0.95-µm-thick GaInP2 doped at 3×10¹⁶ cm⁻³; VASP (mBJ); VBR 53.4 V; electron-initiated impact ionisation threshold 3.15 eV; electric field at αp = 10⁴ cm⁻¹ 0.579 MV/cm